DFT results

Co3Sn2 [R-3m] was studied in DFT (PBE) (remark: doubtful), where its volume equals 15.6 Å³/atom.
Within DFT (PBE), LuGa$_2$AlO$_6$ [R3, #146] (ordered R3 structure with 23% unlike-atom pairs) is found to have a volume of 10.6 Å³/atom.
Within PET-OMat-S (machine-learned potential), Mn$_2$Co$_2$N [Cmmm, #65] (strained +4.5% in shear between [010] and [100]) is found to have an energy relative to the unstrained cell of 5.213 meV/atom and a shear stress of 3.177 GPa.
Sc8AlInN10 [P4/m] was studied in DFT (PBEsol), where its hole mass (harmonic mean over directions) equals 0.402 m_e.